Computed values

| crystal | case | method | remark | result |
|---|---|---|---|---|
| oxygen vacancy in amorphous In–Ga–O (In:Ga = 2:1) | realization no. 6 of the 180-atom cell | HSE06 (relaxed in HSE06) + transition-state theory with r²SCAN prefactors | a learned potential made the glass; not checked against measurements; corrected for the glass's own relaxation | diffusion activation energy of the defect (charge state +2, 100–400 °C) 1.59 eV; log10 of the diffusion pre-exponential factor D0 in cm²/s, charge state +2, 100 to 400 °C -1.2 |
| H interstitial defect in amorphous InGaZnO4, cooling rate = 3 K/ps | realization no. 7 of the 168-atom cell | HSE06 + transition-state theory with r²SCAN prefactors | a learned potential made the glass; the activation energy is too high, to judge by measurements | diffusion activation energy of the defect (charge state +1, 100–400 °C) 0.99 eV; log10 of the diffusion pre-exponential factor D0 in cm²/s, charge state +1, 100 to 400 °C -1.5 |
| oxygen vacancy in amorphous Ga–Zn–O (Ga:Zn = 1:1) | realization no. 5 of the 162-atom cell | HSE06 (relaxed in HSE06) + transition-state theory with r²SCAN prefactors | a learned potential made the glass; not checked against measurements; a lower path may be missing | diffusion activation energy of the defect (charge state +2, 100–400 °C) 1.50 eV; log10 of the diffusion pre-exponential factor D0 in cm²/s, charge state +2, 100 to 400 °C -1.6 |
| interstitial H in amorphous In-Zn oxide (In:Zn = 1:3) | 153-atom sample no. 2 | DD-PBE0 + transition-state theory with r²SCAN prefactors | a learned potential made the glass; the activation energy is too high, to judge by measurements | diffusion activation energy of the defect (charge state +1, 100–400 °C) 1.53 eV; log10 of the diffusion pre-exponential factor D0 in cm²/s, charge state +1, 100 to 400 °C -0.3 |
| O vacancy in amorphous In–Ga–Zn–O with a cation ratio In:Ga:Zn of 3:2:1 | realization no. 3 of the 174-atom cell | HSE06 + transition-state theory with r²SCAN prefactors | a learned potential made the glass; not checked against measurements; corrected for the glass's own relaxation | diffusion activation energy of the defect (charge state +2, 100–400 °C) 1.12 eV; log10 of the diffusion pre-exponential factor D0 in cm²/s, charge state +2, 100 to 400 °C -2.3 |
| interstitial H in amorphous Ga-Zn oxide (Ga:Zn = 1:2) | 156-atom sample no. 4 | DD-PBE0 + transition-state theory with r²SCAN prefactors | a learned potential made the glass; the activation energy is too high, to judge by measurements | diffusion activation energy of the defect (charge state +1, 100–400 °C) 1.32 eV; log10 of the diffusion pre-exponential factor D0 in cm²/s, charge state +1, 100 to 400 °C -1.5 |
| H interstitial in amorphous In-Ga-Zn-O (In:Ga:Zn = 2:1:1) | realization no. 5 of the 171-atom cell | HSE06 (relaxed in HSE06) + transition-state theory with r²SCAN prefactors | a learned potential made the glass; the activation energy is too high, to judge by measurements | diffusion activation energy of the defect (charge state +1, 100–400 °C) 1.57 eV; log10 of the diffusion pre-exponential factor D0 in cm²/s, charge state +1, 100 to 400 °C -1.2 |
| O vacancy in amorphous In–Ga–Zn–O with a cation ratio In:Ga:Zn of 1:1:2 | realization no. 2 of the 162-atom cell | DD-PBE0 + transition-state theory with r²SCAN prefactors | a learned potential made the glass; not checked against measurements | diffusion activation energy of the defect (charge state +2, 100–400 °C) 1.40 eV; log10 of the diffusion pre-exponential factor D0 in cm²/s, charge state +2, 100 to 400 °C -1.1 |
| H interstitial in amorphous In-Ga-Zn-O (In:Ga:Zn = 1:3:2) | realization no. 7 of the 168-atom cell | DD-PBE0 + transition-state theory with r²SCAN prefactors | a learned potential made the glass; the activation energy is too high, to judge by measurements | diffusion activation energy of the defect (charge state +1, 100–400 °C) 1.06 eV; log10 of the diffusion pre-exponential factor D0 in cm²/s, charge state +1, 100 to 400 °C -1.9 |
| an O vacancy in amorphous In-Ga-Zn oxide (In:Ga:Zn = 3:1:1) | 168-atom sample no. 2 | HSE06 + transition-state theory with r²SCAN prefactors | a learned potential made the glass; not checked against measurements | diffusion activation energy of the defect (charge state +2, 100–400 °C) 1.63 eV; log10 of the diffusion pre-exponential factor D0 in cm²/s, charge state +2, 100 to 400 °C -1.4 |
| H interstitial in amorphous In-Zn-O (In:Zn = 1:1) | realization no. 7 of the 162-atom cell | HISS + transition-state theory with r²SCAN prefactors | a learned potential made the glass; the activation energy is too high, to judge by measurements | diffusion activation energy of the defect (charge state +1, 100–400 °C) 1.14 eV; log10 of the diffusion pre-exponential factor D0 in cm²/s, charge state +1, 100 to 400 °C -1.8 |
| oxygen vacancy in amorphous Ga–Zn–O (Ga:Zn = 5:1) | realization no. 2 of the 174-atom cell | HSE06 + transition-state theory with r²SCAN prefactors | a learned potential made the glass; not checked against measurements | diffusion activation energy of the defect (charge state +2, 100–400 °C) 1.63 eV; log10 of the diffusion pre-exponential factor D0 in cm²/s, charge state +2, 100 to 400 °C -0.9 |
| oxygen vacancy in amorphous Ga–Zn–O (Ga:Zn = 1:5) | sample-averaged | DD-PBE0 + transition-state theory with r²SCAN prefactors | a learned potential made the glass; not checked against measurements | diffusion activation energy of the defect (charge state +2, 100–400 °C) 1.53 eV |
| V_O defect in amorphous Ga2O3 | realization no. 6 of the 180-atom cell | HISS + transition-state theory with r²SCAN prefactors | a learned potential made the glass; not checked against measurements; corrected for the glass's own relaxation | diffusion activation energy of the defect (charge state +2, 100–400 °C) 2.05 eV; log10 of the diffusion pre-exponential factor D0 in cm²/s, charge state +2, 100 to 400 °C -0.8 |
| an O vacancy in amorphous In-Zn oxide (In:Zn = 2:1) | 168-atom sample no. 6 | HSE06 + transition-state theory with r²SCAN prefactors | a learned potential made the glass; not checked against measurements | diffusion activation energy of the defect (charge state +2, 100–400 °C) 0.90 eV; log10 of the diffusion pre-exponential factor D0 in cm²/s, charge state +2, 100 to 400 °C -1.6 |
| O vacancy in amorphous In–Ga–Zn–O with a cation ratio In:Ga:Zn of 1:3:6 | realization no. 2 of the 154-atom cell | HSE06 (relaxed in HSE06) + transition-state theory with r²SCAN prefactors | a learned potential made the glass; not checked against measurements; corrected for the glass's own relaxation | diffusion activation energy of the defect (charge state +2, 100–400 °C) 1.82 eV; log10 of the diffusion pre-exponential factor D0 in cm²/s, charge state +2, 100 to 400 °C -0.6 |